DFT results

monoclinic P21/c Hf₀.₅Zr₀.₅O₂ co-doped with La (12.5%) and Ta (12.5%) on the cation sublattice, stress-free, one quasi-random Hf12Zr12La4Ta4O64 cell | LDA | mean static permittivity (at fixed strain): 20.9 | lowest principal static permittivity (at fixed strain): 16.7 | middle principal static permittivity (at fixed strain): 21.9 | highest principal static permittivity (at fixed strain): 24.2
Si3Ge (P-4m2) with N on 12.5% of the Ge sites (1.5×10²¹ cm⁻³), ordered alloy, periodic array of neutral dopants, at the undoped r2SCAN lattice, site symmetry m, no spin-orbit coupling | TASK on r2SCAN geometries (remark: not checked against measurements; another form is close in energy, and other methods may prefer it) | energy of the conduction valley at 0.33 of the way from Γ to Z relative to the band edge (undoped host): 0.254 eV
the reaction Ni(CH3N(CH2)CH2CH2N(CH3)CH3)* → Ni* + CH3N(CH2)CH2CH2N(CH3)CH3* on Ni/Si-terminated NiSi(111) | r2SCAN+rVV10//rev-vdW-DF2 (remark: this method puts whole depositions too far uphill) | reaction energy (each species adsorbed separately): 0.45 eV
wurtzite Al₀.₈₃Sc₀.₁₇N containing 2.08 at.% lutetium relative to total cations, stress-free, one quasi-random Al39Sc8LuN48 cell | r2SCAN (remark: not checked against measurements) | lattice constant a: 3.194 Å | lattice constant c: 5.028 Å
NTa (space group P-6m2), freestanding 0.73-nm-thick (11-20)-oriented thin film, 5 atomic layers | RPBE on rescaled r2SCAN geometries (remark: not checked against measurements) | excess energy over the bulk crystal (0 K): 0.526 eV/atom | excess energy per nominal surface area (0 K): 2.82 J/m²
Si(111) with one H on each top Si atom, etch step (*Si)SiBr3 → *SiBr + SiBr2(g) (SiBr2 leaving), 1.15 nm² cell | ωB97M-V//r2SCAN+rVV10 (remark: not checked against measurements) | reaction energy (to the adsorbed products, before desorption): 1.30 eV
Ir (space group Fm-3m), interstitial H at the coherent twin boundary on (111) | PBEsol on r2SCAN geometries (remark: not checked against measurements) | segregation energy (on the lowest site in the fault, negative if bound): 0.009 eV
monoclinic As₂Te₃, zinc replacing arsenic, on the 4i site with 6 Te neighbours at a mean 2.88 Å | HSE06 (remark: a charge may not be stable; a further charge may be stable; this method missed its lab check) | highest stable charge: 1 e | lowest stable charge: -1 e
hydroxylated m-ZrO₂(-111) with 4.5 bridging OH/nm², reaction Hf(OtBu)4 → Hf(OtBu)3* + OtBu* (Hf(OtBu)4 = tetrakis(tert-butoxo)hafnium), 1.33 nm² cell | r2SCAN+rVV10 | length of the new Hf-O bond in the product: 2.23 Å | length of the new O-Zr bond in the product: 1.96 Å
bond-cleaving attack of F⁻ in water on the Ge–N bond of Ge(OH)₃-NHGe(OH)₃ (a model cluster for an oxidized Ge nitride surface), 3 further explicit waters, etchant at 1 mol/L, associative path | LC-ωPBE-D3(BJ)/SMD//B3LYP-D4 (remark: this method missed its lab check) | Gibbs energy of the fourth transition state relative to the separated reactants (Ge-N breaks, 25 °C): 44.7 kJ/mol | Gibbs energy of the product complex relative to the separated reactants (25 °C): 0.2 kJ/mol
AsGaPd₅ (space group P4/mmm), r2SCAN structure | HSE06 | ballistic conductance per area (across the (001) plane): 0.212 ×10¹⁵ S/m² | ballistic conductance per area (across the (100) plane): 0.182 ×10¹⁵ S/m² | ballistic conductance per area (across the (110) plane): 0.190 ×10¹⁵ S/m² | ballistic conductance per area (across the (101) plane): 0.190 ×10¹⁵ S/m² | ballistic conductance per area (across the (111) plane): 0.187 ×10¹⁵ S/m²
low-density amorphous InGaZnO₄ (4.75 g/cm³), O atom (bonded to 1 In and 2 Ga; 3.48 Å from the defect) at an O vacancy (charge 0; the missing O was bonded to 1 In and 1 Ga; nearest metals In at 1.6 Å, Ga at 1.6 Å, In at 3.2 Å, Zn at 3.6 Å and Ga at 3.8 Å) | r2SCAN (remark: not checked against measurements; a learned potential made the glass; with the core hole its sign may differ) | initial-state O 1s binding-energy shift (relative to its element's mean in the defect-free film): -0.04 eV | initial-state O 1s binding-energy shift (relative to the same atom without the defect): -0.14 eV
gaseous AlF2Br | ωB97M-V//r2SCAN+rVV10 (remark: only r2SCAN+rVV10 has a lab check's verdict) | dimerisation energy (per dimer, negative if bound): -2.05 eV
I-substituted PtSi(011) (Si-terminated, one Si → I, site depth 5.1 Å), axes b < a < c | BEEF-vdW on rescaled rev-vdW-DF2 geometries (remark: the same calculation in rev-vdW-DF2 missed its lab check on pure metals) | substitution energy (I taken from gaseous HI minus ½ H2, Si returned to solid Si): 3.63 eV
SiH adlayer on the Si-terminated C49-TiSi₂(021) surface (a < c < b), 1.36 nm² cell | optB88-vdW//rev-vdW-DF2 (remark: not checked against measurements; the surface itself rearranges) | mean formation energy per adsorbate (11.1 per nm², against SiH4(g) and H2(g)): -0.23 eV
dissociative electron attachment to gas-phase SnCl(OH) producing SnCl⁻ and OH | B2GP-PLYP-D3(BJ)//ωB97X-D3(BJ) (remark: not checked against measurements) | thermochemical threshold energy at 0 K: 2.70 eV
3-atom Pt cluster on TiN(111) capped by 1 ML NH occupying the N sites of the following layer, lowest form found, unreacted with the surface | PBEsol (remark: the same calculation in r2SCAN+rVV10 missed its lab check; rests on an intact structure that is metastable against reacting with the surface; an idealized termination) | binding energy per atom against isolated adatoms (positive if bound): 1.14 eV | energy to detach one atom as an isolated adatom: 2.10 eV | energy per atom relative to the bulk metal: 2.63 eV
reaction of Si(OH)₃-NH₂ (Si3N4 cluster model) with two HF in water to break the Si–N bond, 3 further explicit waters, etchant at 1 mol/L, its parts already together, associative path | r2SCAN-D4/SMD//B3LYP-D4 (remark: this method missed its lab check; ωB97M-V's Si-N barriers are far below those from measured etch rates) | Gibbs energy barrier at 25 °C (largest rise from the reactants or any minimum reached first): 16.0 kJ/mol | log10 of the Eyring rate per bond in s⁻¹ (25 °C, 1 mol/L of preassociated etchant): 10.0
cyclo[C(CHCH₃)CHCHCHCH]_ad + O_ad → cyclo[C(CHCH₂)CHCHCHCH]_ad + OH_ad on the (0001) surface of Ru | rev-vdW-DF2 (remark: this method missed its lab check) | activation barrier from the separately adsorbed reactants: 1.48 eV
single Bi atom on freestanding monolayer 1H-WSe₂ with an O_Se substitutional defect in the upper face | RPBE on r2SCAN+rVV10 geometries (remark: not checked against measurements; assumes that the spin changes freely) | barrier to pass through the sheet from where it lands (from above): 6.47 eV | barrier to pass through the sheet from where it lands (from below): 6.50 eV
dissociative electron attachment to gas-phase RhCl₂(NH₂) producing RhCl₂⁻ and NH₂ | PBE0-D3(BJ)//ωB97X-D3(BJ) (remark: not checked against measurements; a ground state's spin is unsure) | thermochemical threshold energy at 0 K: -1.09 eV
amorphous In-Zn oxide (In:Zn = 1:2), In atom (bonded to 6 O; 3.81 Å from the defect) at an O vacancy holding one H (charge +1; as H on metal; the missing O was bonded to 4 In; nearest metals In at 1.9 Å, In at 2.2 Å, In at 2.5 Å, Zn at 2.9 Å and In at 2.9 Å) | r2SCAN (remark: not checked against measurements; a learned potential made the glass; without the cell's charged background, about 0.2 eV higher per unit of positive charge; with the core hole its sign may differ) | initial-state In 1s binding-energy shift (relative to its element's mean in the defect-free film): 0.11 eV | initial-state In 1s binding-energy shift (relative to the same atom without the defect): 0.16 eV
interstitial nitrogen impurity just beneath the (110) face of molybdenum, the most weakly bound atom of an adsorbed layer of 5.3 N atoms/nm² (3 per cell), with the others left on the surface, most stable site up to 2.15 Å deep | rev-vdW-DF2 (remark: this method missed its lab check on pure metals) | energy relative to N on the surface: 1.31 eV
amorphous In-Zn oxide (In:Zn = 1:3), Zn atom (bonded to 4 O; 3.02 Å from the defect) at an O vacancy (charge 0; the missing O was bonded to 1 In and 3 Zn; nearest metals Zn at 1.7 Å, In at 1.9 Å, Zn at 1.9 Å, Zn at 2.2 Å and Zn at 3.0 Å) | r2SCAN (remark: not checked against measurements; a learned potential made the glass; it may ionize in a larger cell; with the core hole its sign may differ) | initial-state Zn 1s binding-energy shift (relative to its element's mean in the defect-free film): 0.03 eV | initial-state Zn 1s binding-energy shift (relative to the same atom without the defect): -0.07 eV